Calculated properties

Within r²SCAN, Mg4PdPt3 (space group #166) is found to have a formation enthalpy of -0.85 eV atom⁻¹.

HfVGa (space group P4/nmm) was studied in r²SCAN, where its formation enthalpy equals -0.42 eV atom⁻¹.

Within r²SCAN, IrZn4 (space group #15) is found to have a mean Ir Bader volume of 20.1 Å^3 and a mean Zn Bader volume of 12.2 Å^3.

Within r²SCAN+rVV10, La3YSb2 (space group #71) is found to have a formation enthalpy of -1.04 eV atom⁻¹.